Relaxed structures from a DFT study of interstitial H at the 90° Shockley partial in C (Fd-3m)

They can include metastable forms and reference structures, such as a clean host or a free molecule. Learned potentials proposed many of the starting structures, and made any amorphous part.

The defect in the dipole's cell (C576H, charge -1), relaxed in r2SCAN:
577
Lattice="12.3639 -12.4029 0.0097 13.8274 12.4029 -0.0127 0 0 10.0687" pbc="T T T"
C 12.927 -10.568 0.015
C 14.338 -10.035 0.017
C 9.911 -8.527 0.01
C 14.278 -8.491 0.013
C 11.362 -7.994 0.011
C 15.701 -7.957 0.01
C 6.916 -6.473 0.009
C 11.338 -6.442 0.01
C 15.688 -6.431 0.009
C 12.796 -5.925 0.011
C 17.129 -5.923 0.003
C 12.815 -4.381 0.012
C 17.146 -4.404 0.01
C 5.401 -3.853 0.003
C 14.279 -3.873 0.012
C 18.594 -3.915 0.019
C 9.893 -3.846 0.007
C 18.628 -2.387 0.031
C 9.955 -2.29 0.011
C 14.342 -2.331 0.015
C 2.364 -1.816 0.015
C 11.471 -1.791 0.011
C 15.803 -1.833 0.015
C 15.909 -0.281 0.025
C 2.201 -0.247 0.033
C 11.62 -0.244 0.022
C 17.372 0.191 0.012
C 0.716 0.264 0.016
C 4.981 0.318 0.046
C 13.1 0.26 0.013
C 17.644 1.731 -0.001
C 13.244 1.806 0.011
C 22.377 1.755 0.002
C 4.834 1.895 0.007
C 8.995 1.931 0.019
C 19.25 2.192 0.017
C 14.732 2.314 0.01
C 23.812 2.327 0.001
C 10.427 2.378 0.008
C 19.261 3.792 0.006
C 10.484 3.903 0.005
C 14.811 3.859 0.006
C 20.753 4.335 0
C 11.931 4.396 0.004
C 16.298 4.363 0.006
C 11.955 5.928 0.001
C 16.317 5.919 0.002
C 7.638 5.954 -0.005
C 9.08 6.442 0.006
C 13.401 6.44 0
C 17.789 6.436 0.002
C 9.078 7.952 0.014
C 13.385 7.982 -0.004
C 17.768 8.005 -0.003
C 10.506 8.465 -0.008
C 14.824 8.504 -0.003
C 14.761 10.051 -0.004
C 20.074 -1.926 0.091
C 8.771 0.448 0.176
C 20.39 -0.46 0.381
C 7.271 0.459 0.843
C 21.896 -0.445 1.077
C 6.944 1.947 1.139
C 7.66 -3.818 1.234
C 7.672 -2.235 1.205
C 22.118 -1.941 1.249
C 24.754 0.243 1.247
C 8.324 2.478 1.249
C 5.481 4.463 1.231
C 12.596 10.032 1.248
C 10.754 -10.589 1.267
C 12.178 -10.052 1.272
C 12.108 -8.506 1.27
C 16.425 -8.467 1.262
C 9.146 -8.033 1.267
C 13.544 -7.981 1.27
C 9.126 -6.456 1.264
C 13.524 -6.439 1.269
C 17.841 -6.434 1.255
C 19.284 -5.95 1.264
C 6.178 -5.947 1.268
C 10.6 -5.929 1.269
C 14.969 -5.923 1.268
C 19.291 -4.451 1.274
C 6.169 -4.353 1.258
C 10.614 -4.368 1.269
C 14.988 -4.39 1.269
C 20.723 -3.964 1.303
C 12.098 -3.862 1.271
C 16.44 -3.891 1.269
C 20.718 -2.469 1.331
C 16.494 -2.356 1.27
C 3.132 -2.323 1.274
C 12.163 -2.315 1.275
C 17.943 -1.879 1.276
C 4.591 -1.763 1.282
C 13.648 -1.809 1.274
C 9.259 -1.742 1.252
C 13.768 -0.261 1.278
C 18.049 -0.322 1.251
C 4.438 -0.199 1.343
C 9.511 -0.19 1.315
C 15.24 0.241 1.274
C 2.896 0.293 1.304
C 10.966 0.282 1.288
C 19.891 1.681 1.319
C 11.096 1.832 1.272
C 15.424 1.787 1.27
C 2.715 1.856 1.269
C 21.537 2.21 1.261
C 12.559 2.33 1.27
C 16.959 2.282 1.269
C 4.101 2.406 1.26
C 17.023 3.834 1.266
C 21.491 3.808 1.257
C 12.633 3.872 1.265
C 8.345 3.964 1.257
C 18.525 4.326 1.269
C 9.784 4.428 1.261
C 14.099 4.38 1.264
C 9.8 5.939 1.263
C 14.124 5.925 1.26
C 18.532 5.915 1.261
C 11.237 6.441 1.259
C 15.586 6.439 1.26
C 11.226 7.967 1.256
C 15.567 7.993 1.257
C 12.652 8.492 1.254
C 17.022 8.524 1.257
C 14.008 10.566 1.253
C 13.863 12.137 1.255
C 19.53 0.148 1.434
C 7.368 -0.158 2.318
C 22.5 0.194 2.431
C 6.205 2.473 2.436
C 12.929 -10.568 2.53
C 14.339 -10.034 2.534
C 9.906 -8.532 2.524
C 14.278 -8.493 2.529
C 11.36 -7.997 2.526
C 15.701 -7.965 2.526
C 6.916 -6.472 2.525
C 11.337 -6.444 2.527
C 15.686 -6.439 2.525
C 8.389 -5.93 2.52
C 12.796 -5.927 2.528
C 17.123 -5.935 2.52
C 12.816 -4.381 2.528
C 17.135 -4.424 2.526
C 8.393 -4.344 2.512
C 18.574 -3.958 2.527
C 14.281 -3.873 2.528
C 5.433 -3.823 2.522
C 9.887 -3.839 2.528
C 18.59 -2.474 2.537
C 22.828 -2.405 2.516
C 9.938 -2.28 2.534
C 14.346 -2.331 2.529
C 5.391 -2.222 2.515
C 2.355 -1.818 2.527
C 11.463 -1.787 2.538
C 15.81 -1.833 2.528
C 7.018 -1.7 2.452
C 15.926 -0.284 2.522
C 24.045 -0.295 2.475
C 2.194 -0.246 2.538
C 17.39 0.185 2.498
C 0.718 0.263 2.52
C 13.099 0.261 2.545
C 17.647 1.736 2.544
C 13.246 1.807 2.532
C 22.34 1.755 2.494
C 4.809 1.944 2.526
C 8.963 1.88 2.518
C 14.736 2.315 2.529
C 23.8 2.317 2.506
C 10.412 2.355 2.526
C 19.259 3.804 2.545
C 10.475 3.892 2.521
C 14.813 3.86 2.524
C 6.201 3.97 2.473
C 20.753 4.338 2.521
C 11.928 4.39 2.522
C 16.301 4.365 2.523
C 7.631 4.458 2.509
C 11.952 5.924 2.518
C 16.32 5.923 2.519
C 7.638 5.958 2.518
C 9.082 6.439 2.525
C 13.399 6.438 2.517
C 17.796 6.444 2.518
C 9.08 7.943 2.535
C 13.384 7.98 2.513
C 17.779 8.022 2.513
C 10.502 8.469 2.517
C 14.821 8.502 2.514
C 14.757 10.049 2.511
C 11.855 10.545 2.501
C 19.975 -1.946 2.627
C 11.61 -0.243 2.555
C 8.818 0.318 2.556
C 19.245 2.224 2.571
C 5.031 0.446 2.698
C 19.647 -0.462 2.909
C 6.519 0.455 3.377
C 18.138 -0.447 3.628
C 21.956 -0.321 3.721
C 24.74 0.243 3.748
C 6.848 1.935 3.671
C 10.744 -10.592 3.779
C 12.173 -10.055 3.785
C 12.106 -8.508 3.786
C 16.423 -8.461 3.789
C 9.157 -8.015 3.784
C 13.543 -7.983 3.787
C 9.134 -6.448 3.781
C 13.523 -6.441 3.787
C 17.843 -6.434 3.776
C 6.177 -5.947 3.784
C 10.603 -5.925 3.784
C 14.967 -5.926 3.785
C 19.285 -5.945 3.786
C 6.169 -4.356 3.779
C 10.618 -4.368 3.785
C 14.987 -4.395 3.787
C 19.292 -4.442 3.794
C 20.728 -3.959 3.806
C 12.102 -3.861 3.787
C 16.435 -3.9 3.785
C 7.656 -3.819 3.77
C 20.719 -2.455 3.83
C 16.488 -2.376 3.788
C 3.122 -2.332 3.78
C 12.17 -2.316 3.79
C 7.664 -2.232 3.753
C 17.923 -1.929 3.774
C 22.096 -1.895 3.766
C 4.559 -1.764 3.778
C 13.659 -1.808 3.789
C 9.22 -1.742 3.812
C 13.792 -0.262 3.794
C 4.289 -0.192 3.84
C 15.278 0.242 3.785
C 2.845 0.286 3.805
C 10.915 0.289 3.824
C 20.125 1.716 3.838
C 11.087 1.833 3.792
C 15.434 1.788 3.787
C 2.71 1.86 3.786
C 12.558 2.329 3.787
C 16.956 2.284 3.786
C 21.584 2.284 3.783
C 4.101 2.421 3.787
C 8.289 2.397 3.76
C 17.023 3.838 3.783
C 21.523 3.84 3.777
C 8.327 3.926 3.767
C 12.632 3.872 3.782
C 18.522 4.342 3.789
C 9.775 4.408 3.777
C 14.1 4.379 3.781
C 5.484 4.459 3.753
C 9.795 5.925 3.779
C 14.124 5.924 3.777
C 18.53 5.92 3.779
C 11.236 6.434 3.775
C 15.585 6.438 3.777
C 11.226 7.96 3.771
C 15.566 7.99 3.773
C 12.651 8.491 3.769
C 17.018 8.52 3.772
C 12.596 10.035 3.763
C 14.009 10.566 3.766
C 13.864 12.137 3.757
C 9.364 -0.194 3.862
C 20.498 0.168 3.941
C 6.428 -0.177 4.831
C 12.926 -10.569 5.048
C 9.91 -8.528 5.044
C 14.278 -8.491 5.047
C 11.362 -7.994 5.045
C 15.701 -7.957 5.044
C 6.918 -6.47 5.044
C 11.338 -6.442 5.044
C 15.689 -6.431 5.044
C 8.392 -5.932 5.037
C 12.798 -5.924 5.045
C 17.129 -5.923 5.038
C 8.398 -4.353 5.028
C 12.818 -4.379 5.046
C 17.148 -4.404 5.045
C 5.401 -3.852 5.037
C 14.285 -3.87 5.046
C 9.894 -3.845 5.042
C 22.832 -2.419 5.024
C 5.343 -2.294 5.028
C 9.956 -2.29 5.045
C 14.353 -2.327 5.047
C 2.363 -1.816 5.048
C 11.473 -1.79 5.046
C 15.827 -1.83 5.043
C 6.795 -1.726 4.963
C 15.989 -0.288 5.017
C 24.093 -0.288 5.007
C 17.541 0.193 4.992
C 22.645 0.186 4.969
C 0.713 0.264 5.046
C 13.108 0.26 5.046
C 17.691 1.736 5.019
C 13.249 1.806 5.046
C 22.372 1.753 5.032
C 4.833 1.894 5.042
C 14.74 2.313 5.043
C 23.809 2.325 5.033
C 10.427 2.378 5.043
C 6.206 2.453 4.968
C 19.265 3.806 5.044
C 10.484 3.903 5.04
C 14.814 3.858 5.041
C 6.197 3.96 5.002
C 20.756 4.342 5.036
C 7.63 4.449 5.024
C 11.931 4.396 5.039
C 16.301 4.361 5.04
C 11.955 5.928 5.036
C 16.318 5.918 5.037
C 7.638 5.952 5.031
C 9.083 6.434 5.037
C 13.401 6.441 5.034
C 17.789 6.438 5.037
C 9.081 7.937 5.044
C 13.385 7.982 5.03
C 17.768 8.005 5.032
C 10.505 8.463 5.024
C 14.823 8.504 5.031
C 14.76 10.052 5.029
C 11.861 10.542 5.016
C 14.337 -10.035 5.05
C 18.594 -3.918 5.053
C 18.634 -2.392 5.061
C 20.081 -1.94 5.118
C 2.2 -0.247 5.065
C 11.623 -0.244 5.057
C 4.981 0.317 5.08
C 8.994 1.931 5.054
C 19.259 2.223 5.057
C 8.771 0.448 5.211
C 20.386 -0.452 5.342
C 7.271 0.459 5.878
C 21.913 -0.446 6.134
C 7.672 -2.235 6.239
C 6.944 1.947 6.174
C 10.756 -10.588 6.299
C 12.178 -10.051 6.304
C 12.109 -8.505 6.304
C 16.425 -8.466 6.297
C 9.148 -8.032 6.302
C 13.545 -7.98 6.304
C 9.128 -6.455 6.299
C 13.526 -6.437 6.303
C 17.842 -6.432 6.291
C 6.178 -5.945 6.303
C 10.601 -5.928 6.303
C 14.972 -5.92 6.303
C 19.283 -5.946 6.301
C 6.169 -4.352 6.293
C 10.616 -4.367 6.303
C 14.994 -4.385 6.304
C 19.292 -4.444 6.311
C 20.732 -3.979 6.322
C 12.101 -3.861 6.305
C 16.448 -3.883 6.304
C 7.66 -3.818 6.269
C 20.738 -2.504 6.343
C 3.132 -2.323 6.308
C 12.168 -2.314 6.307
C 16.511 -2.345 6.305
C 17.968 -1.861 6.314
C 22.124 -1.942 6.281
C 4.591 -1.763 6.317
C 13.659 -1.807 6.304
C 9.259 -1.741 6.286
C 13.792 -0.262 6.299
C 18.119 -0.313 6.302
C 9.511 -0.19 6.348
C 15.289 0.242 6.288
C 24.755 0.244 6.275
C 2.895 0.293 6.337
C 10.967 0.282 6.321
C 19.914 1.685 6.343
C 11.097 1.832 6.306
C 15.444 1.784 6.297
C 2.714 1.857 6.303
C 21.54 2.206 6.297
C 12.561 2.33 6.303
C 16.976 2.273 6.299
C 4.101 2.406 6.294
C 8.324 2.478 6.284
C 17.03 3.831 6.297
C 21.495 3.808 6.292
C 12.634 3.872 6.299
C 8.345 3.964 6.293
C 18.528 4.331 6.305
C 9.784 4.428 6.296
C 14.101 4.379 6.297
C 5.481 4.464 6.266
C 9.8 5.938 6.298
C 14.125 5.924 6.294
C 18.533 5.917 6.297
C 11.238 6.442 6.293
C 15.586 6.439 6.294
C 11.227 7.967 6.29
C 15.567 7.993 6.291
C 12.652 8.493 6.287
C 17.022 8.524 6.291
C 12.596 10.034 6.28
C 14.007 10.566 6.284
C 13.862 12.138 6.283
C 4.438 -0.199 6.377
C 19.596 0.149 6.437
C 7.368 -0.158 7.352
C 8.394 -4.344 7.546
C 5.391 -2.222 7.549
C 7.018 -1.7 7.486
C 24.067 -0.288 7.514
C 22.558 0.194 7.474
C 22.357 1.753 7.529
C 23.806 2.319 7.54
C 6.205 2.474 7.471
C 6.202 3.971 7.507
C 7.631 4.46 7.543
C 13.384 7.98 7.548
C 17.779 8.022 7.548
C 14.821 8.503 7.548
C 14.757 10.05 7.545
C 11.86 10.547 7.535
C 12.929 -10.568 7.564
C 14.339 -10.033 7.568
C 9.909 -8.531 7.559
C 14.279 -8.491 7.563
C 11.361 -7.996 7.561
C 15.702 -7.963 7.56
C 6.918 -6.473 7.56
C 11.338 -6.443 7.561
C 15.689 -6.435 7.56
C 8.39 -5.93 7.554
C 12.798 -5.925 7.562
C 17.127 -5.926 7.555
C 12.818 -4.38 7.562
C 17.143 -4.41 7.562
C 14.284 -3.87 7.562
C 18.583 -3.926 7.568
C 5.433 -3.823 7.557
C 9.888 -3.839 7.562
C 18.619 -2.416 7.579
C 22.834 -2.403 7.551
C 9.94 -2.279 7.567
C 14.351 -2.328 7.562
C 20.049 -1.932 7.611
C 2.355 -1.818 7.561
C 11.466 -1.787 7.57
C 15.818 -1.828 7.562
C 15.938 -0.278 7.551
C 2.193 -0.246 7.571
C 11.615 -0.243 7.584
C 17.409 0.198 7.561
C 0.718 0.264 7.554
C 8.819 0.318 7.589
C 13.108 0.261 7.57
C 17.656 1.735 7.583
C 13.25 1.806 7.561
C 4.808 1.944 7.56
C 8.963 1.88 7.552
C 19.257 2.214 7.601
C 14.74 2.312 7.557
C 10.412 2.355 7.56
C 19.263 3.8 7.578
C 10.476 3.893 7.556
C 14.815 3.858 7.555
C 20.756 4.337 7.556
C 11.928 4.39 7.556
C 16.302 4.361 7.555
C 11.952 5.924 7.552
C 16.321 5.922 7.552
C 7.639 5.961 7.553
C 9.083 6.441 7.561
C 13.399 6.438 7.551
C 17.796 6.443 7.553
C 9.082 7.945 7.568
C 10.505 8.471 7.551
C 20.109 -0.483 7.652
C 5.03 0.447 7.732
C 6.52 0.455 8.411
C 6.848 1.935 8.705
C 10.749 -10.591 8.815
C 12.176 -10.053 8.821
C 12.107 -8.507 8.821
C 16.424 -8.46 8.823
C 9.159 -8.015 8.818
C 13.543 -7.982 8.822
C 9.135 -6.449 8.815
C 13.523 -6.44 8.821
C 17.845 -6.43 8.809
C 6.177 -5.949 8.818
C 10.604 -5.925 8.818
C 14.968 -5.925 8.82
C 19.286 -5.937 8.82
C 6.168 -4.357 8.813
C 10.618 -4.368 8.818
C 14.987 -4.394 8.821
C 19.295 -4.429 8.828
C 12.101 -3.861 8.82
C 16.433 -3.896 8.822
C 20.732 -3.944 8.841
C 7.656 -3.82 8.804
C 16.484 -2.376 8.827
C 3.122 -2.332 8.814
C 12.17 -2.315 8.823
C 7.664 -2.232 8.787
C 17.916 -1.898 8.835
C 22.114 -1.889 8.807
C 4.559 -1.764 8.813
C 13.657 -1.807 8.821
C 9.22 -1.742 8.845
C 17.932 -0.4 8.845
C 13.785 -0.26 8.823
C 22.016 -0.311 8.776
C 15.26 0.244 8.819
C 24.754 0.245 8.79
C 2.845 0.287 8.84
C 20.142 1.696 8.846
C 11.088 1.832 8.825
C 15.426 1.789 8.82
C 2.71 1.861 8.82
C 12.559 2.328 8.819
C 16.947 2.286 8.821
C 21.592 2.28 8.814
C 4.101 2.422 8.821
C 8.289 2.397 8.794
C 17.02 3.837 8.818
C 21.526 3.837 8.811
C 8.328 3.927 8.801
C 12.633 3.871 8.815
C 18.522 4.335 8.822
C 9.774 4.41 8.812
C 14.1 4.378 8.814
C 5.485 4.462 8.787
C 9.794 5.93 8.815
C 14.124 5.923 8.811
C 18.53 5.917 8.814
C 11.236 6.435 8.81
C 15.585 6.437 8.81
C 11.227 7.961 8.806
C 15.565 7.99 8.807
C 12.652 8.492 8.805
C 17.017 8.52 8.806
C 12.598 10.036 8.799
C 14.011 10.567 8.802
C 13.87 12.138 8.796
C 20.733 -2.436 8.86
C 4.289 -0.192 8.874
C 9.365 -0.194 8.894
H 18.94 -0.151 8.888
C 20.571 0.159 8.877
C 10.917 0.289 8.856
C 6.428 -0.177 9.865
C 6.795 -1.726 9.997
C 22.664 0.191 10.022
C 6.207 2.454 10.002
C 6.197 3.96 10.035
C 8.391 -5.934 10.071
C 8.398 -4.354 10.062
C 22.835 -2.419 10.061
C 5.343 -2.294 10.062
C 24.105 -0.287 10.053
C 7.63 4.45 10.057
C 11.864 10.543 10.057
